Calculated properties

* delafossite CuInO2 (R-3m), tin incorporated on the indium sublattice, 1 out of 7: revPBE (remark: doubtful: it includes the strain energy of another functional's geometry) energy of substitution 0.43 eV
* CoCuAl2 (Cmmm): EAM (force field) cell volume per atom 16.5 Å³/atom
* ilmenite-type ZnGeO3, indium incorporated on the zinc sublattice, 1 out of 8: PBE (remark: doubtful) energy of substitution 1.14 eV
* SrRu2As2 (I4/mmm), (100) surface, film thickness 8.3 Å: PBEsol work function 4.06 eV
* calcite-type CoCO3: PBE unit cell dimension a 4.686 Å, unit-cell parameter c 15.06 Å [lab value: a = 4.662, c = 14.963 Å (calcite type)]
* zinc-blende AlAs (F-43m): AM05 (remark: doubtful: it includes the strain energy of another functional's geometry) ΔH_f -0.40 eV per atom [lab value: formation enthalpy = -116.3 kJ/mol (cubic, 298 K)]
* SrFe2P4O14 (P-1), neutral Fe vacancy (site 2 of 2), 42-atom cell: r2SCAN (remark: not the ground state) total spin magnetic moment of the cell 12 μ_B, max. atomic spin moment m_s 3.880 μ_B
* PtPdSi2 (Pmc2_1), (010) surface, film thickness 18.0 Å: PBEsol work function 4.84 eV
* cuprostibite (Cu2Sb), bismuth incorporated on the antimony sublattice, 1 out of 8: PET-OMat-S (machine-learned potential) energy of substitution 0.38 eV
* InGaPSb (P3m1), neutral P vacancy, 36-atom cell: PBE mean outward relaxation of the nearest neighbours around the defect -0.519 Å, max. displacement of host atoms 2.425 Å
* In2Al2N3P (Pmm2), lead incorporated on the aluminum sublattice (next to 2 N), 1 out of 8: PBEsol energy of substitution 3.01 eV
* Hf2ZrTiS8 (P2/m): PBE+D3(BJ) E_mix (ref. HfZrS4 and HfTiS4, both P-3m1) 2.555 meV per atom
* InGaAlN3 (P3m1), neutral aluminum interstitial, 36-atom cell, chemical potentials of the pure elements: SevenNet-l3i5 (machine-learned potential) formation energy 1.27 eV
* Ge3Si7 (Cm), aluminum incorporated on the silicon sublattice (site 6 of 7), 1 out of 21: AM05 (remark: doubtful: the k-points may have missed a band edge, or a crossing of bands) computed width of the largest electronic gap close to E_F 0.517 eV, computed E_gap (HOMO-LUMO) 0.000 eV [lab value: Si0.70Ge0.30 (alloy, amorphous): optical gap = 1.5 eV (film, hydrogenated (a-Si1-xGex:H))]
* Ga4Al3InO12 (R3): PBEsol conduction-band effective mass 0.26 m_0
* CaSO4 (F-43m): PBE+D4 (remark: doubtful: it includes the strain energy of another functional's geometry) ΔH_f -2.17 eV per atom [lab value: CaSO4 (Cmcm): formation enthalpy = -1432.7 kJ/mol (298 K)]
* β-GaN, (110) surface, film thickness 9.7 Å: Stillinger-Weber (force field) surface energy per unit area 2.42 J/m2
* BaHfTe3 (Pnma), (100) surface, film thickness 12.0 Å: PBE0@PBE computed energy band gap 2.02 eV
* AgCuNiSn (Pmn2_1), (100) surface, film thickness 8.9 Å: LDA DOS near E_F (about ±0.2 eV) 0.498 states/eV per atom
* In5GaSe6 (Cm), isolated sheet, number of layers: 1: r²SCAN+D3(BJ) (remark: doubtful) E_vac − E_CBM 4.15 eV
* HfWN2 (P-3m1): SevenNet-0 (machine-learned potential) cell volume per atom 10.7 Å³/atom
* MgZn2S3 (Cm), (010) surface, film thickness 5.7 Å: PBE E_vac − E_CBM 3.03 eV
* InAlN2 (I-42d), (110) surface, film thickness 6.6 Å: PBEsol surface energy per unit area 1.91 J/m2
* HfWO4 (Cmmm), (100) surface, film thickness 10.2 Å: PBE DOS near E_F (about ±0.2 eV) 0.461 states/eV per atom